First-principles data

## indium(III) telluride (I41/amd)
PBE+D3(BJ) results
density of states at the Fermi level: 0.474 states/eV per atom
energy relative to the R-3m structure: 96.68 meV/atom

## VSSe (P-3m1)
r2SCAN+rVV10 results
density of states at the Fermi level: 0.143 states/eV per atom
spin polarisation near the Fermi level: -63.01 %
largest spin moment on one atom: 0.995 μB